Calculated properties

Formula; Symmetry; System; Functional; Remark; Highest power factor over relaxation time (300 K) [×10¹⁰ W/(m K² s)]; Highest power factor over relaxation time (600 K) [×10¹⁰ W/(m K² s)]; Highest power factor over relaxation time (900 K) [×10¹⁰ W/(m K² s)]
CaCdPb; P-62m; electrons; r²SCAN with spin–orbit coupling; The undoped crystal's own electrons and holes change the coefficient by 10 μV/K or more up to 10²¹ per cm³ at 300 K, up to 10²¹ at 600 K and up to 10²¹ at 900 K, and the second set's often at heavier doping and lower temperature too. Those values hang on the overlap, and on giving electrons and holes the same relaxation time. r2SCAN can close a real gap. HSE06 gives these bands no gap; 7.9; 23; 34